[G0W0 from r²SCAN (with r²SCAN's spin-orbit coupling added)] potassium cadmium arsenide (K₄CdAs₂) (space group R3̄m): calculated min. direct gap (G0W0, incl. SOC) = 1.72 eV, calculated G₀W₀+SOC gap difference Eg(direct) − Eg(fundamental) = 0.00 eV
[G0W0 from r²SCAN] karrooite (MgO₅Ti₂) (space group Cmcm): calculated min. direct gap (G0W0, incl. SOC) = 4.99 eV, calculated G₀W₀+SOC gap difference Eg(direct) − Eg(fundamental) = 0.05 eV
[G0W0 from r²SCAN (with r²SCAN's spin-orbit coupling added)] S₂SeSnTl₂ (space group C2/m): calculated min. direct gap (G0W0, incl. SOC) = 1.84 eV, calculated G₀W₀+SOC gap difference Eg(direct) − Eg(fundamental) = 0.11 eV
[G0W0 from r²SCAN (with r²SCAN's spin-orbit coupling added)] In4Te3 (space group Pnnm): calculated min. direct gap (G0W0, incl. SOC) = 0.55 eV, calculated G₀W₀+SOC gap difference Eg(direct) − Eg(fundamental) = 0.00 eV
[G0W0 from r²SCAN (with r²SCAN's spin-orbit coupling added)] O₅Te₂ (space group P2₁): calculated min. direct gap (G0W0, incl. SOC) = 4.16 eV, calculated G₀W₀+SOC gap difference Eg(direct) − Eg(fundamental) = 0.23 eV
[G0W0 from r²SCAN (with r²SCAN's spin-orbit coupling added)] In4AsP3 (space group I-42m): calculated min. direct gap (G0W0, incl. SOC) = 1.12 eV, calculated G₀W₀+SOC gap difference Eg(direct) − Eg(fundamental) = 0.00 eV
[G0W0 from r²SCAN (with r²SCAN's spin-orbit coupling added)] magnesium tin fluoride (MgSnF₄) (space group C2): calculated min. direct gap (G0W0, incl. SOC) = 6.37 eV, calculated G₀W₀+SOC gap difference Eg(direct) − Eg(fundamental) = 0.10 eV
[G0W0 from r²SCAN (with r²SCAN's spin-orbit coupling added)] rhodium tin sulfide (RhSnS) (space group P2₁/c): calculated min. direct gap (G0W0, incl. SOC) = 0.76 eV, calculated G₀W₀+SOC gap difference Eg(direct) − Eg(fundamental) = 0.20 eV
[G0W0 from r²SCAN (with r²SCAN's spin-orbit coupling added)] cesium potassium tin sulfide (CsKSnS₃) (space group C2/m): calculated min. direct gap (G0W0, incl. SOC) = 4.36 eV, calculated G₀W₀+SOC gap difference Eg(direct) − Eg(fundamental) = 0.09 eV
[G0W0 from r²SCAN (with r²SCAN's spin-orbit coupling added)] InSe₃Si (space group P3̄1m): calculated min. direct gap (G0W0, incl. SOC) = 2.19 eV, calculated G₀W₀+SOC gap difference Eg(direct) − Eg(fundamental) = 0.33 eV
[G0W0 from r²SCAN (with r²SCAN's spin-orbit coupling added)] AlAsGaP (space group R3m): calculated min. direct gap (G0W0, incl. SOC) = 2.32 eV, calculated G₀W₀+SOC gap difference Eg(direct) − Eg(fundamental) = 0.23 eV
[G0W0 from r²SCAN (with r²SCAN's spin-orbit coupling added)] ordered Mg₀.₈Zn₀.₂S (space group I4̄): calculated min. direct gap (G0W0, incl. SOC) = 5.09 eV, calculated G₀W₀+SOC gap difference Eg(direct) − Eg(fundamental) = 0.00 eV
[G0W0 from r²SCAN (with r²SCAN's spin-orbit coupling added)] BCsF₄ (space group Pnma): calculated min. direct gap (G0W0, incl. SOC) = 13.13 eV, calculated G₀W₀+SOC gap difference Eg(direct) − Eg(fundamental) = 0.03 eV
[G0W0 from r²SCAN] calcium vanadium oxide (Ca₂V₂O₇) (space group C2/m): calculated min. direct gap (G0W0, incl. SOC) = 5.76 eV, calculated G₀W₀+SOC gap difference Eg(direct) − Eg(fundamental) = 0.18 eV
[G0W0 from r²SCAN (with r²SCAN's spin-orbit coupling added)] AlAsSe₃ (space group P2₁): calculated min. direct gap (G0W0, incl. SOC) = 2.44 eV, calculated G₀W₀+SOC gap difference Eg(direct) − Eg(fundamental) = 0.07 eV
[G0W0 from r²SCAN (with r²SCAN's spin-orbit coupling added)] magnesium zirconium oxide (Mg₂Zr₅O₁₂) (space group P1̄): calculated min. direct gap (G0W0, incl. SOC) = 6.28 eV, calculated G₀W₀+SOC gap difference Eg(direct) − Eg(fundamental) = 0.00 eV
[G0W0 from r²SCAN (with r²SCAN's spin-orbit coupling added)] zirconium tin oxide (ZrSnO₄) (space group Cmmm): calculated min. direct gap (G0W0, incl. SOC) = 4.37 eV, calculated G₀W₀+SOC gap difference Eg(direct) − Eg(fundamental) = 0.00 eV
[G0W0 from r²SCAN (with r²SCAN's spin-orbit coupling added)] Al₂Ge₂O₇ (space group C2/c): calculated min. direct gap (G0W0, incl. SOC) = 7.01 eV, calculated G₀W₀+SOC gap difference Eg(direct) − Eg(fundamental) = 0.00 eV
[G0W0 from r²SCAN (with r²SCAN's spin-orbit coupling added)] Ge₂P₂S₆ (space group R3̄): calculated min. direct gap (G0W0, incl. SOC) = 2.70 eV, calculated G₀W₀+SOC gap difference Eg(direct) − Eg(fundamental) = 0.46 eV
[G0W0 from r²SCAN (with r²SCAN's spin-orbit coupling added)] AsS₆Sb₃ (space group Pmc2₁): calculated min. direct gap (G0W0, incl. SOC) = 1.51 eV, calculated G₀W₀+SOC gap difference Eg(direct) − Eg(fundamental) = 0.03 eV
[G0W0 from r²SCAN (with r²SCAN's spin-orbit coupling added)] CdGeI₄ (space group C2/m): calculated min. direct gap (G0W0, incl. SOC) = 3.17 eV, calculated G₀W₀+SOC gap difference Eg(direct) − Eg(fundamental) = 0.25 eV
[G0W0 from r²SCAN (with r²SCAN's spin-orbit coupling added)] CdPSbSn (space group Cc): calculated min. direct gap (G0W0, incl. SOC) = 0.44 eV, calculated G₀W₀+SOC gap difference Eg(direct) − Eg(fundamental) = 0.00 eV
[G0W0 from r²SCAN (with r²SCAN's spin-orbit coupling added)] magnesium gallium sulfide (Mg₃Ga₂S₆) (space group R3̄m): calculated min. direct gap (G0W0, incl. SOC) = 3.01 eV, calculated G₀W₀+SOC gap difference Eg(direct) − Eg(fundamental) = 0.00 eV
[G0W0 from r²SCAN (with r²SCAN's spin-orbit coupling added)] 8H-ZnS (space group P63mc): calculated min. direct gap (G0W0, incl. SOC) = 3.73 eV, calculated G₀W₀+SOC gap difference Eg(direct) − Eg(fundamental) = 0.00 eV